Crystal	System	Method	Remark	Energy of adsorption, negative when adsorption is favorable [eV]
CO on an otherwise clean W(110) surface	molecular adsorption, coverage 0.88 nm⁻²	vdW-DF2	the same calculation in r2SCAN+rVV10 missed its lab check	-1.28
GaEt3 adsorbed on TiN(111), with a full layer of NH in the places of the next N	molecular adsorption, coverage 1.08 nm⁻²	rev-vdW-DF2	not checked against measurements; an idealized termination	-0.73
TaCl5 on Ru(0001) with every fcc hollow filled by H	molecular adsorption, coverage 0.99 nm⁻²	vdW-DF2	not checked against measurements	-0.44
RuCpEt(CO)2 adsorbed on bare monoclinic WO3(001)	molecular adsorption, coverage 0.92 nm⁻²	r2SCAN+rVV10	not checked against measurements	-1.10